Calculated properties

| Compound | Symmetry | Case | Method | Remark | Result |
|---|---|---|---|---|---|
| bare amorphous InGaZnO₄ substrate | - | C atom (bonded to 2 H and C, and to O of the surface) of intact adsorbed C2H4, θ = 0.86 nm⁻² | r2SCAN ΔSCF on r2SCAN+rVV10 geometries | its lab check passed, but had no case like this; one small patch, and a learned potential made the glass; a bond of the surface opens | C 1s XPS peak position on a binding-energy scale zeroed at the adsorbate-free surface's vacuum level and calibrated with one measured line 291.60 eV |
| the reaction AlH(CH3)2* → Al(CH3)2* + H* on Al/Ir-terminated IrAl(110) | - | - | harmonic transition-state theory on optB88-vdW//rev-vdW-DF2 | the same calculation in rev-vdW-DF2 missed its lab check on barriers; a bond is so stretched that an adsorbate may be little more than its pieces; it probably has a faster way to split | log10 k_fwd (s⁻¹) at 200 °C 10.3; log10 k_fwd (s⁻¹) at 300 °C 10.8; log10 k_fwd (s⁻¹) at 400 °C 11.2 |
| clean (0001) surface of ruthenium | - | reaction Ru(EtCp)2 → C14H17Ru* + H* (by C-H scission; Ru(EtCp)2 = bis(ethylcyclopentadienyl)ruthenium) at a full inhibitor layer of isopropanol (bound by iPrOH → C3H7O* + ½ H2; 3.8 per nm²), less one molecule per cell,, in-plane cell area 1.57 nm², pressure of the gas 10 Pa | transition-state theory on r2SCAN+rVV10 | not checked against measurements; a lower path may exist; the inhibitors move aside, over an unknown barrier; the top may be a constrained point on the way into the layer; with estimated vibrations | Arrhenius activation energy referenced to the adsorbed state at 250 °C 1.48 eV; log10 A (s⁻¹), reaction from the adsorbed state, 250 °C 13.1; common logarithm of the forward reaction rate coefficient (per second, from the adsorbed state) at 250 °C -1.2; log10 of the backward rate constant (s⁻¹) at 250 °C 6.8; log10 γ (γ = reaction probability per collision) at 250 °C -8.5 |
| gas-phase dissociation AsMe3 → AsMe2 + CH3 | - | - | B2GP-PLYP-D3(BJ)//ωB97X-D3(BJ) | not checked against measurements | BDE at 0 K 2.67 eV |
| clean Si-Co-Si trilayer-terminated CoSi₂(111) | - | C atom (bonded to 3 H and N; one of 4 alike) of intact adsorbed Hf(NEtMe)4, θ = 0.91 nm⁻² | RPBE ΔSCF on r2SCAN+rVV10 geometries | its lab check passed, but had no case like this | carbon 1s electron binding energy below the Fermi level after calibration against a single experimental peak 285.39 eV |
| In in place of one Rh atom 1.2 Å below the Rh(110) surface | - | - | rev-vdW-DF2 | - | height of the indium atom over the uppermost atoms of the pristine surface -0.97 Å; shift of In from its lattice site 0.23 Å; In–Rh nearest-neighbour distance 2.68 Å; atoms-in-molecules (AIM) charge of indium 0.70 e; largest atomic displacement in the host lattice 0.17 Å |
| the transition state of the gas-phase oxidative addition Rh(C2H4)(acac) + CH3CH2I → Rh(C2H4)(C2H5)(acac)I | - | singlet path; acac: acetylacetonate | ωB97X-D3(BJ) | - | breaking carbon–iodine bond distance 2.39 Å; Mayer bond order (MBO) of the C–I bond being broken 0.67; forming Rh–C bond length 2.45 Å; Rh–C Mayer bond order (forming bond) 0.36; forming Rh–I bond length 2.58 Å; Rh–I Mayer bond order (forming bond) 0.73 |
| normal-density amorphous SiO₂ generated by bond switching | - | one CO molecule, closest guest–host pair C···O at 2.48 Å, in one cell's bottleneck, bounded by a ring of 8 Si plus 8 O and centred 2.01 Å from the nearest atom of the glass without the guest | PBE0-D3(BJ) on r2SCAN+rVV10 geometries | not checked against measurements; the glass is a bond-switching model | percolation barrier for permeation through the glass, measured from the free gas 0.96 eV; diffusion activation energy E_D (maximum along the most favourable pathway through the glass, measured from the most stable site) 1.28 eV |
| Ta | Im-3m | off-center S on Ta's site | RPBE + defect scattering theory | - | residual resistivity per atomic percent in the dilute limit 6.85 μΩ cm per at.% |
| polar orthorhombic HfO₂ (space group Pca2_1) with 3.12% of the cations replaced by Gd and 3.12% by Ta | - | no applied stress, Hf₃₀GdTaO₆₄ quasirandom supercell (one configuration), homogeneous reversal via polar-spacer layer interchange | DFT (PBEsol) | not checked against measurements; another path to the same state is lower | energy barrier to polarisation reversal, ΔE_b 82.6 meV per formula unit |
| HfO2 | Pca21 | Ti on Hf's site, in its lowest form at each charge | hybrid DFT (HSE06) | not checked against measurements | (-/2-) double acceptor level above the valence band 5.20 eV; ∂(ε(-1/-2) − E_VBM)/∂P 32 meV/GPa; pressure coefficient of E_C − ε(-1/-2) -24 meV/GPa |
| gas-phase electron-impact dissociative ionization e + GeCl₂(NH₃) → GeCl₂⁺ + NH₃ + 2e | - | - | PBE0-D3(BJ)//ωB97X-D3(BJ) | not checked against measurements | thermodynamic threshold (T = 0 K) 10.91 eV |